When tetragonal Ba3SnTi2O9 (#123) (-1.6% uniaxial strain along [001]) is calculated with PET-OMat-S (machine-learned potential), the average volume per atom is 14 Å³/atom.